Calculated properties

Q: What does detailed balance with unit sticking on rev-vdW-DF2 give for SiO adsorbed on the Al/Ni-terminated NiAl(110) surface (remark: this method missed its lab check on binding energies)?
A: The log10 of the desorption rate constant in s⁻¹ at 200 °C is -6.9, the log10 of the desorption rate constant in s⁻¹ at 300 °C is -2.9 and the log10 of the desorption rate constant in s⁻¹ at 400 °C is -0.1.

Q: What does detailed balance with unit sticking on optB88-vdW//rev-vdW-DF2 give for CH2CCH2 on the (10-11) surface of ruthenium (remark: the same calculation in rev-vdW-DF2 missed its lab check on binding energies)?
A: The log10 of the desorption rate constant in s⁻¹ at 200 °C is -11.0, the log10 of the desorption rate constant in s⁻¹ at 300 °C is -6.0 and the log10 of the desorption rate constant in s⁻¹ at 400 °C is -2.5.

Q: What does detailed balance with unit sticking on r2SCAN+rVV10//rev-vdW-DF2 give for AlH2(Me-amd) on Ir(111) (Me-amd: N,N'-dimethylacetamidinate) (remark: the same calculation in rev-vdW-DF2 missed its lab check on binding energies; a bond is so stretched that an adsorbate may be little more than its pieces)?
A: The log10 of the desorption rate constant in s⁻¹ at 200 °C is -32.6, the log10 of the desorption rate constant in s⁻¹ at 300 °C is -23.9 and the log10 of the desorption rate constant in s⁻¹ at 400 °C is -17.8.

Task: estimate the detailed balance with unit sticking on rev-vdW-DF2 result for CH3F on the (111) surface of platinum (remark: this method missed its lab check on binding energies).
Answer: log10 of the desorption rate constant in s⁻¹ at 200 °C 12.2, log10 of the desorption rate constant in s⁻¹ at 300 °C 12.4 and log10 of the desorption rate constant in s⁻¹ at 400 °C 12.6

Task: estimate the detailed balance with unit sticking on optB88-vdW//rev-vdW-DF2 result for surface-bound HN(CH3)2 on silicon-terminated tetragonal MoSi2(112) (remark: the same calculation in rev-vdW-DF2 missed its lab check on binding energies).
Answer: log10 of the desorption rate constant in s⁻¹ at 200 °C 2.9, log10 of the desorption rate constant in s⁻¹ at 300 °C 5.2 and log10 of the desorption rate constant in s⁻¹ at 400 °C 6.9

Q: What does detailed balance with unit sticking on optB88-vdW//rev-vdW-DF2 give for adsorbed MoOCl2 on Si-terminated Mo5Si3(110) (remark: the same calculation in rev-vdW-DF2 missed its lab check on binding energies)?
A: The log10 of the desorption rate constant in s⁻¹ at 200 °C is -21.1, the log10 of the desorption rate constant in s⁻¹ at 300 °C is -14.0 and the log10 of the desorption rate constant in s⁻¹ at 400 °C is -9.1.

Task: estimate the detailed balance with unit sticking on r2SCAN+rVV10//rev-vdW-DF2 result for adsorbed SiH3N(CH3)2 on Si-terminated CoSi2(111) (remark: the same calculation in rev-vdW-DF2 missed its lab check on binding energies).
Answer: log10 of the desorption rate constant in s⁻¹ at 200 °C 6.9, log10 of the desorption rate constant in s⁻¹ at 300 °C 8.8 and log10 of the desorption rate constant in s⁻¹ at 400 °C 10.1

Q: What does detailed balance with unit sticking on RPBE//rev-vdW-DF2 give for surface-bound CH3 on aluminum-terminated θ-CuAl2(001) (remark: the same calculation in rev-vdW-DF2 missed its lab check on binding energies)?
A: The log10 of the desorption rate constant in s⁻¹ at 200 °C is -4.1, the log10 of the desorption rate constant in s⁻¹ at 300 °C is -0.8 and the log10 of the desorption rate constant in s⁻¹ at 400 °C is 1.6.